B3LYP gives TlAgSe₂ [P3̄1m, #162] a net magnetic moment μ of 0.00 μ_B/atom.

revPBE gives orthorhombic iridium monosilicide a net magnetic moment μ of 0.00 μ_B/atom.

vdW-DF3-opt2 gives rubidium iron molybdate (RbFeMo₂O₈) [P3̄m1, #164] (remark: in its own antiferromagnetic order) a net magnetic moment μ of 0.00 μ_B/atom.

DFT (LDA) gives spinel trinickel tetrasulfide a net magnetic moment μ of 0.00 μ_B/atom.

As measured, TiCoSn (F-43m) has a saturation moment per atom of 0.119 μB (C1_b half-Heusler). PBE0 gives TiCoSn [F-43m] a net magnetic moment μ of 0.33 μ_B/atom.

rVV10 gives KEuGeS₄ [P2₁, #4] a net magnetic moment μ of 0.86 μ_B/atom.

r2SCANh predicts that kosmochlor (NaCrSi₂O₆) has a net magnetic moment μ of 0.30 μ_B/atom.

r2SCANh predicts that rock-salt TiN [Fm-3m] has a net magnetic moment μ of 0.00 μ_B/atom.

hybrid DFT (HSE06) predicts that RbOs2O6 [Fd-3m] has a net magnetic moment μ of 0.03 μ_B/atom.

When Eu3Fe5O12 (Ia-3d) is measured, the saturation moment per atom is 0.139 μB (garnet). hybrid DFT (HSE06) gives EuIG garnet a net magnetic moment μ of 0.65 μ_B/atom.

revTPSS gives rock-salt uranium(II) oxide a net magnetic moment μ of 0.95 μ_B/atom.

SCAN gives A15 niobium stannide [Pm3̄n, #223] a net magnetic moment μ of 0.09 μ_B/atom.